According to r²SCAN+U, MnV$_{2}$TeO$_{7}$ [P$\bar{1}$] has a mean Bader atomic volume of manganese of 10.0 Å^3, a mean Bader atomic volume of vanadium of 7.6 Å^3, a mean Bader atomic volume of tellurium of 19.3 Å^3 and a mean Bader atomic volume of oxygen of 14.3 Å^3.
At the r²SCAN level, Y3ScP4 [Cmmm] shows a mean Bader atomic volume of yttrium of 14.8 Å^3, a mean Bader atomic volume of scandium of 11.2 Å^3 and a mean Bader atomic volume of phosphorus of 30.0 Å^3.
At the r²SCAN level, Y4Rh3Zn [P4/mmm] shows a B$_{0}$ of 100 GPa.
According to r²SCAN, NaVTcS3 [P-1] has an E$_{form}$ of -1.0 eV/atom.
At the r²SCAN level, DyZn$_{12}$ [I4/mmm] shows an avg. Im ε$_{inter}$ for λ from 800 to 2500 nm of 43.
At the r²SCAN level, Sr$_{2}$Zn$_{2}$GeSi [P$\bar{6}$m2] shows a real part of the dielectric function at 633 nm of 8.3 and an imaginary part of the dielectric function at 633 nm of 24.
At the r²SCAN level, Y$_{5}$PtZn$_{4}$ [P4/mmm] shows a calculated VBM–CBM gap of 0.0 eV.
At the r²SCAN+rVV10 level, antimony oxychloride [C2/m] shows a m$_{h}$ at 2° to [100] of 0.62 m_e, a b-axis hole mass m$_{h}$,b of 1.1 m_e and a m* of holes at 2° from the normal to (001) of 18 m_e.